When a sheet of BiSc₃SeTe₅ is calculated with r2SCAN meta-GGA, the computed band gap Eg is 1.2 eV.